glassy InGaZnO4, O atom (bonded to 1 In, 1 Ga and 2 Zn; 2.92 Å from the defect) at an O vacancy (charge 0; the missing O was bonded to 3 In and 1 Zn; nearest metals In at 1.5 Å, In at 2.0 Å, In at 2.4 Å, Zn at 2.5 Å and Zn at 3.1 Å) / LAK on r²SCAN geometries (remark: such values missed their lab check; a learned potential made the glass) / ¹⁷O quadrupolar coupling constant C_Q: 2.58 MHz